Calculated properties

Formula, Case, Theory, Remark, Result
reaction TiCl4* + SiCl3* → TiCl3* + SiCl4* on Si-terminated TiSi(210) (axes b < c < a), -, harmonic transition-state theory on RPBE//rev-vdW-DF2, -, "lg(kf/s⁻¹) at 200 °C, site-normalised, unit coverages -9.6; lg(kf/s⁻¹) at 300 °C, site-normalised, unit coverages -5.8; lg(kf/s⁻¹) at 400 °C, site-normalised, unit coverages -3.1; common logarithm of the rate constant of the back reaction in s⁻¹ per site, at 300 °C and unit coverages 2.1"
non-crystalline In–Ga–Zn oxide with [In]:[Ga]:[Zn] = 2:2:1, "Zn atom (bonded to 4 O; 3.03 Å from the defect) at interstitial H (charge -1; as a hydroxyl; nearest metals In at 2.5 Å, Zn at 2.5 Å, In at 2.9 Å, Zn at 3.0 Å and In at 3.2 Å)", DFT-r2SCAN, "not checked against measurements; a learned potential made the glass; metals trap two of the electrons, and in HSE06 such forms are almost never as stable as charge +1; includes a lasting rearrangement of the glass; without the cell's charged background, about 0.2 eV higher per unit of positive charge; with the core hole its sign may differ", "initial-state zinc 1s core-electron binding energy minus its mean value in the film without defects -0.30 eV; initial-state contribution to the Zn 1s binding energy shift, referenced to the same atom with no defect present -0.26 eV"
Ru(0001) surface with a 1/4 ML p(2×2) oxygen adlayer in hcp hollow sites, "N atom (bonded to 2 C and Si; one of 2 alike) of intact adsorbed SiMe2(NMe2)2, surface coverage 0.99 nm⁻²", PBEsol ΔSCF on r2SCAN+rVV10 geometries, not checked against measurements, "EB(N 1s) + Φ(adsorbate-free surface) − EB(N 1s, N bonded to 2 C and Si in SiMe2(NMe2)2 gas) 0.01 eV"
substitutional Cl at the O site in a-InGaZnO with In:Ga:Zn = 1:3:2, "O site with Ga–O = 1.89 Å and Zn–O = 1.99, 1.99, 2.00 Å before defect formation", HISS, a learned potential made the glass; not checked against measurements; one site in one model; includes a lasting rearrangement of the glass, "reaction energy for filling the oxygen vacancy with ½Cl2 (charge state 0 → +1, Fermi level at the CBM, negative if favorable) -1.64 eV; reaction energy for filling the oxygen vacancy with ½Cl2 (charge state +2 → +1, Fermi level at the CBM, negative if favorable) -2.09 eV"
amorphous InGaZnO4 of low density (4.75 g/cm³), "O atom (bonded to 1 In, 1 Ga and 1 Zn; 3.28 Å from the defect) at interstitial H (charge +1; as a hydroxyl; nearest metals In at 2.8 Å, In at 2.8 Å, Ga at 2.8 Å, In at 2.9 Å and Ga at 2.9 Å)", DFT-r2SCAN, such values missed their lab check; a learned potential made the glass, oxygen-17 quadrupolar coupling C_Q 3.85 MHz; ηQ 0.65
zinc blende Ge0.5Si0.5, "Na_Si center, best-case growth conditions for incorporation, μ_Na = -0.42 eV and μ_Si = 0 eV with the elemental standard states as zero", r2SCAN with HSE06 band edges, not converged with the cell's size; not checked against measurements, formation energy E_f of the defect with charge -1 for a Fermi level at the top of the valence band 4.39 eV
the gas-phase reaction Ga(NMe2)(OiPr)2 → Ga(OiPr)2 + NMe2, -, a collision-limit estimate on PBE0-D3(BJ), not checked against measurements, log10 of an upper bound on the high-pressure rate constant in s⁻¹ at 200 °C -12.1; log10 of an upper bound on the high-pressure rate constant in s⁻¹ at 300 °C -6.6; log10 of an upper bound on the high-pressure rate constant in s⁻¹ at 400 °C -2.8
silicon-I, "Ga_Si-V_Si complex, net magnetization 0 μB (q = +1), 1 μB (q = 0)", DFT-HSE06, -, (+/0) thermodynamic transition level above the valence band edge 0.26 eV; (+/0) thermodynamic transition level below the conduction band edge 0.88 eV